monoclinic Cs2KTlF4 (Cm, monoclinic)
functional: r2SCAN
harmonic average of the effective mass of holes over crystal directions: 1.122 m_0
highest Γ-point phonon frequency of the simulation cell: 217.9 cm^-1
energy of mixing ΔE_mix (reference states: Cs3TlF4 and K3TlF4, both in space group R3m): 31.10 meV atom⁻¹

trigonal LuInAl2O6 (P-3m1, trigonal)
functional: r2SCAN
harmonic average of the effective mass of holes over crystal directions: 1.824 m_0

In2Al4AsP3Sb2 (C2)
functional: PBEsol
remark: doubtful
harmonic average of the effective mass of holes over crystal directions: 0.304 m_0

trigonal Ca2SeH2 (P-3m1, trigonal)
functional: optB88-vdW
harmonic average of the effective mass of holes over crystal directions: 0.484 m_0

tetragonal LuBiV2O8 (I-4, tetragonal)
functional: HSE06
remark: doubtful
harmonic average of the effective mass of holes over crystal directions: 1.547 m_0

rhombohedral Al2In2GaN5 (R-3m, rhombohedral)
functional: TPSS
harmonic average of the effective mass of holes over crystal directions: 0.649 m_0

trigonal MgZn5S2Te4 (P3m1, trigonal)
functional: r2SCAN
harmonic average of the effective mass of holes over crystal directions: 0.341 m_0

monoclinic LiSeO3F (C2/m, monoclinic)
functional: HSE06+D3(BJ)
remark: doubtful
harmonic average of the effective mass of holes over crystal directions: 6.400 m_0

triclinic Lu3AgO6 (P-1, triclinic)
functional: WC
remark: doubtful
harmonic average of the effective mass of holes over crystal directions: 1.319 m_0

trigonal Li2Nb2Se3S (P3m1, trigonal)
functional: LDA
harmonic average of the effective mass of holes over crystal directions: 0.626 m_0
shear modulus (VRH average): 57.12 GPa
modulus of elasticity (Hill average): 138.9 GPa
elastic tensor component C11: 182.1 GPa
elastic tensor component C12: 47.60 GPa

triclinic Ca2SiGe3O10 (P-1, triclinic)
functional: r2SCAN+rVV10
harmonic average of the effective mass of holes over crystal directions: 2.609 m_0
energy of mixing ΔE_mix (reference states: CaGe2O5 and CaSi2O5, both in space group C2/c): 25.68 meV atom⁻¹

tetragonal RbNa2OCl (P4/mbm, tetragonal)
functional: PBEsol
remark: doubtful
harmonic average of the effective mass of holes over crystal directions: 1.264 m_0

monoclinic KBi2NbO6 (C2/m, monoclinic)
functional: r2SCAN
remark: doubtful
harmonic average of the effective mass of holes over crystal directions: 2.187 m_0

orthorhombic Cs2PdSe2 (Immm, orthorhombic)
functional: mBEEF
remark: doubtful
harmonic average of the effective mass of holes over crystal directions: 1.554 m_0

tetragonal Cu2ZnCl4 (P-42m, tetragonal)
functional: PBEsol
harmonic average of the effective mass of holes over crystal directions: 1.553 m_0
shear modulus (VRH average): 11.53 GPa
modulus of elasticity (Hill average): 30.63 GPa
elastic tensor component C11: 38.40 GPa
elastic tensor component C12: 22.98 GPa
elastic tensor component C13: 26.41 GPa

Na4H4TeSSe2 (Cm)
functional: optPBE-vdW
harmonic average of the effective mass of holes over crystal directions: 1.279 m_0

tetragonal MgInAlS4 (I-4, tetragonal)
functional: HLE17
remark: doubtful
harmonic average of the effective mass of holes over crystal directions: 2.249 m_0

CdHg2Zn2S5 (R3m)
functional: PBEsol
harmonic average of the effective mass of holes over crystal directions: 0.173 m_0

triclinic CoSnCl5F (P1, triclinic)
functional: HSEsol
remark: doubtful
harmonic average of the effective mass of holes over crystal directions: 2.058 m_0

monoclinic CsLiCdO2 (C2/m, monoclinic)
functional: PBEsol
harmonic average of the effective mass of holes over crystal directions: 1.510 m_0

orthorhombic YSbO4 (Cmmm, orthorhombic)
functional: mBJ
harmonic average of the effective mass of holes over crystal directions: 2.615 m_0

trigonal Ba2PbS3 (P-3m1, trigonal)
functional: PBEsol
remark: doubtful: two programs disagree under PBEsol
harmonic average of the effective mass of holes over crystal directions: 0.462 m_0

K2Li2SeTe (P4mm)
functional: PBEsol
remark: doubtful
harmonic average of the effective mass of holes over crystal directions: 0.866 m_0

GaAl3As2PSb (Pm)
functional: HISS
harmonic average of the effective mass of holes over crystal directions: 0.257 m_0
shear modulus (VRH average): 46.23 GPa
modulus of elasticity (Hill average): 115.4 GPa
highest Γ-point phonon frequency of the simulation cell: 423.9 cm^-1
energy of mixing ΔE_mix (reference states: GaAl3As3Sb and GaAl3P3Sb, both in space group Amm2): 1.222 meV atom⁻¹
polycrystalline Poisson's ratio ν (Hill average): 0.248

SrSnP2O8 (C2/m)
functional: r2SCAN+D3(BJ)
remark: doubtful
harmonic average of the effective mass of holes over crystal directions: 2.070 m_0

monoclinic Cd2HgZnTe4 (Pm, monoclinic)
functional: HSE06
harmonic average of the effective mass of holes over crystal directions: 0.188 m_0
energy of mixing ΔE_mix (reference states: Cd3ZnTe4 and Hg3ZnTe4, both in space group Amm2): 0.782 meV atom⁻¹

AuCuIn2O4 (P-6m2)
functional: TASK
remark: doubtful
harmonic average of the effective mass of holes over crystal directions: 3.231 m_0

InGa4As4Sb (Imm2)
functional: TASK
harmonic average of the effective mass of holes over crystal directions: 0.121 m_0

trigonal Zn6Se5S (P31m, trigonal)
functional: PBEsol
harmonic average of the effective mass of holes over crystal directions: 0.287 m_0
shear modulus (VRH average): 28.72 GPa
modulus of elasticity (Hill average): 75.33 GPa
highest Γ-point phonon frequency of the simulation cell: 302.0 cm^-1
energy of mixing ΔE_mix (reference states: ZnS and ZnSe, both in space group P63mc): 3.152 meV atom⁻¹
polycrystalline Poisson's ratio ν (Hill average): 0.312

Mg2ZnCd2O5 (Imm2)
functional: PBEsol
harmonic average of the effective mass of holes over crystal directions: 1.218 m_0
shear modulus (VRH average): 31.03 GPa
modulus of elasticity (Hill average): 85.50 GPa
highest Γ-point phonon frequency of the simulation cell: 560.6 cm^-1
energy of mixing ΔE_mix (reference states: Mg2Zn3O5 and Mg2Cd3O5, both in space group Imm2): 0.133 meV atom⁻¹
polycrystalline Poisson's ratio ν (Hill average): 0.378

monoclinic SrZrGe2O7 (C2, monoclinic)
functional: MS2
harmonic average of the effective mass of holes over crystal directions: 2.098 m_0

monoclinic ZnInF5 (C2/c, monoclinic)
functional: PBEsol
harmonic average of the effective mass of holes over crystal directions: 1.937 m_0
shear modulus (VRH average): 32.35 GPa
modulus of elasticity (Hill average): 87.13 GPa
polycrystalline Poisson's ratio ν (Hill average): 0.347
aggregate compressional wave velocity V_P: 5.351 km s⁻¹
transverse wave speed c_T in a polycrystalline solid: 2.592 km s⁻¹